PBEsol run on Zr2TiN3 (P2/m), neutral Zr vacancy (site 3 of 3), 24-atom cell finished: mean density of states in a window of roughly ±0.4 eV centred on EF = 0.336 states/eV per atom
r2SCAN+D3(BJ)-ATM run on D024 HfPd3 (P63/mmc) finished: mean density of states in a window of roughly ±0.4 eV centred on EF = 0.147 states/eV per atom
revTPSS run on TaNb2CN2 (P3m1) finished: mean density of states in a window of roughly ±0.4 eV centred on EF = 0.395 states/eV per atom
PBEsol run on IrO2 (P42/mnm), neutral H interstitial, 24-atom cell (remark: doubtful: the average over energy may be far from the value at the Fermi level itself, and can even change the other way) finished: mean density of states in a window of roughly ±0.4 eV centred on EF = 0.433 states/eV per atom
PBE run on ordered CaCd3Si0.5Ge0.5 (P4mm) finished: mean density of states in a window of roughly ±0.4 eV centred on EF = 0.389 states/eV per atom
rSCAN run on PbSnGe2Si2 (Cm) finished: mean density of states in a window of roughly ±0.4 eV centred on EF = 0.051 states/eV per atom
r2SCAN+D3(BJ) run on SrN2 (I4/mmm) finished: mean density of states in a window of roughly ±0.4 eV centred on EF = 0.515 states/eV per atom
PBE run on L12 Zn3Ti finished: mean density of states in a window of roughly ±0.4 eV centred on EF = 0.695 states/eV per atom
r²SCAN run on RuMoN2 (P6_3/mmc), point defect Sn_Mo, 25% Sn-doped finished: mean density of states in a window of roughly ±0.4 eV centred on EF = 0.658 states/eV per atom
LAK run on rutile VO2, point defect In_V, sublattice concentration 1/8 finished: mean density of states in a window of roughly ±0.4 eV centred on EF = 0.341 states/eV per atom, electron spin polarization in an energy window around EF = 99.64 %, cell spin magnetic moment = 6 μB, largest local magnetic moment (spin contribution) = 1.131 μB
PBE run on CuBi (P6_3/mmc) (remark: doubtful) finished: mean density of states in a window of roughly ±0.4 eV centred on EF = 0.436 states/eV per atom
r²SCAN run on ordered Ge0.125Si0.875 (R3), point defect Si_Ge^{×}, 32-site supercell finished: mean density of states in a window of roughly ±0.4 eV centred on EF = 0.091 states/eV per atom
PBE run on Zn2NiPd (Pmmm), point defect Cd_Pd, sublattice concentration 1/8 finished: mean density of states in a window of roughly ±0.4 eV centred on EF = 0.344 states/eV per atom
r²SCAN run on AlNbTiC (P-3m1), point defect V_Al^{×}, 32-site supercell finished: mean density of states in a window of roughly ±0.4 eV centred on EF = 0.425 states/eV per atom
MS2 run on PdNiGe (P4/nmm), Co substituting for Ni, 25% Co finished: mean density of states in a window of roughly ±0.4 eV centred on EF = 0.243 states/eV per atom
optB86b-vdW run on TaW2Mo2N5 (P-6m2), neutral Mo vacancy, 40-atom cell finished: mean density of states in a window of roughly ±0.4 eV centred on EF = 0.444 states/eV per atom
WC run on TaW2TiSi4 (Pmm2), point defect Zn_Si (next to 6 Si, 2 Ta, 1 Ti and 3 W), 25% Zn-doped finished: mean density of states in a window of roughly ±0.4 eV centred on EF = 0.600 states/eV per atom
PBEsol run on LiSnTeSe (R3m) finished: mean density of states in a window of roughly ±0.4 eV centred on EF = 0.349 states/eV per atom
PBEsol run on HfTi2CN2 (I4/mmm), point defect Se_N, sublattice concentration 1/10 finished: mean density of states in a window of roughly ±0.4 eV centred on EF = 0.319 states/eV per atom
r²SCAN run on hexagonal NbB2, +1.2% biaxial strain in the (0001) plane finished: mean density of states in a window of roughly ±0.4 eV centred on EF = 0.318 states/eV per atom
PBE run on ordered CuS0.5Se0.5 (P3m1), point defect Sb_Se (site 3 of 3), 16.7% Sb-doped finished: mean density of states in a window of roughly ±0.4 eV centred on EF = 0.345 states/eV per atom
vdW-DF-cx run on ordered Hf0.25Ti0.75N (R-3m), point defect V_Hf^{×}, 32-site supercell finished: mean density of states in a window of roughly ±0.4 eV centred on EF = 0.365 states/eV per atom
PBEsol run on ScN (I4/mmm), Si substituting for N, under -1% of biaxial strain in the (001) plane, 1 in 16 (remark: doubtful) finished: mean density of states in a window of roughly ±0.4 eV centred on EF = 0.171 states/eV per atom
PBE run on bct In, point defect Ga_In, 12.5% Ga-doped (remark: doubtful: the k-mesh, or the interpolation on it, may be too coarse) finished: mean density of states in a window of roughly ±0.4 eV centred on EF = 0.498 states/eV per atom